a-InGaZnO₄ (cooling rate 270 K/ps), In atom (bonded to 6 O; 2.57 Å from the defect) at an O vacancy holding one H (charge -1; as H on metal; the missing O was bonded to 2 In and 1 Ga; nearest metals Zn at 1.7 Å, In at 2.0 Å, In at 2.5 Å, Zn at 3.0 Å and Ga at 3.5 Å) | r²SCAN (remark: such values missed their lab check, which had only other elements; a learned potential made the glass; it may ionize in a larger cell; metals trap two of the electrons, and in HSE06 such forms are almost never as stable as charge +1; the sign means little, as η is near 1) | C_Q (e²qQ/h) of ¹¹⁵In -305 MHz | quadrupole asymmetry parameter η 0.99
otherwise H-covered AlN(0001), reaction Ga(CH3)3(g) + NH2* → NH(Ga(CH3)2)* + CH4(g) (exchange with a surface group; the two bonds swap partners) at a surface Al atom, H on three top atoms in four, a neighbouring Al bears H, 1.00 nm² cell | r²SCAN+rVV10 (remark: the surface rearranged as it relaxed) | d(Ga–N) at the TS (bond formed) 2.43 angstrom | d(C–H) at the TS (bond formed) 1.41 angstrom | TS bond length of the Ga–C bond that is cleaved 2.15 angstrom | TS bond length of the N–H bond that is cleaved 1.38 angstrom | lower bound on the imaginary vibrational wavenumber of the transition state 1303 cm^-1
clean Cu(111) compared with amorphous HfO₂ with an OH density of 6.7 nm⁻², initial uptake of (cyclopentadienyl)tris(dimethylamido)hafnium after the inhibitor (dimethylamino)trimethylsilane (100 Pa; a layer with a one-molecule gap in each cell wherever it stays), 10 Pa precursor partial pressure | transition-state theory on optB88-vdW//r²SCAN+rVV10 (no better than guessing on published processes) (remark: r2SCAN+rVV10 missed its lab check on sticking probabilities; first steps on ideal surfaces, not a film's selectivity; one patch of a glass that a learned potential made; this approach missed its lab check on selectivity; uptake on Cu(111) may be too high; uptake on HfO2 is rough) | log10 of the uptake selectivity for Cu(111) over HfO₂ (ratio of rates) at 250 °C 4.8
the reaction Al(CH3)3Cl* + TaCl4* → Al(CH3)2Cl* + Ta(CH3)Cl4* on Al-terminated Al3Ta(110) | rev-vdW-DF2 (remark: this method puts whole depositions too far uphill; the program warned about an electronic state) | reaction energy E_rxn, non-interacting separate adsorbates 0.18 eV
Si(100)-(2×1), with one H on each dimer atom, etch step F2(g) → F (on a further Si and a further Si) + F (on a further Si), with the surface's Si-Si and Si-Si parted (the first reaction of F2 near the Si-O back bond of (*O)(*Si)(*SiH)SiH; O inserted in one of its back bonds), 1.18 nm² cell | r²SCAN+rVV10 (remark: its k-points omit Γ, so the gap may be too wide) | highest occupied level of the slab relative to the vacuum level before reaction -5.34 eV | slab conduction band minimum (CBM) including surface states, relative to vacuum, before reaction -3.49 eV
the aqueous equilibrium [PtCl3(OH)3]²⁻ + Cl⁻ + H⁺ ⇌ [PtCl4(OH)2]²⁻ + H2O | ωB97M-V/C-PCM//B3LYP-D4 with no outer waters and a literature proton hydration energy (remark: not checked against measurements, and ωB97M-V/SMD's mean absolute error on binding constants is 8.1 log units) | logarithm of the equilibrium constant (log_10 K) at 25 °C 9.4
α-cristobalite SiO2(101) with 4.9 single silanols per nm², C atom (in C8H22HfN3; bonded to 2 H, N and C; one of 4 alike) of the adsorbed product of the step O-Hf(NEt2)3* + NH3 → O-Hf(NH2)(NEt2)2* + HNEt2 (earlier: Hf(NEt2)4 binds at O-H and loses NEt2 as HNEt2), coverage 0.61 per nm² | HSE06 ΔSCF on r²SCAN+rVV10 geometries (remark: not checked against measurements; the product may have lower forms) | core-level C 1s binding-energy shift (relative to C bonded to 2 H, N and C in gaseous Hf(NEt2)4) 0.13 eV
the gas-phase dissociative electron attachment e⁻ + MoO(OH)2 → Mo(OH)2 + O⁻ | ωB97M-V//ωB97X-D3(BJ) (remark: not checked against measurements; a ground state's spin is unsure) | thermodynamic energy threshold E_thr at 0 K 5.16 eV